Computed values

[DFT-PBEsol] In migration along the Σ5 (310)[001] symmetric tilt grain boundary in fcc Rh (remark: the same calculation in r2SCAN missed its lab check): energy difference between substitutional In and the most stable state of In there = 0.00 eV, energy of the In–vacancy complex on Rh sites above the most stable In configuration there = 1.03 eV, In interstitial(cy) energy relative to the In ground-state configuration there = 1.02 eV